First-principles data

| compound | space group | theory | average Ti-site bond length (3 nearest neighbors) [Å] |
|---|---|---|---|
| Nb₃TiC₂ | Cm, no. 8 | PBEsol | 2.135 |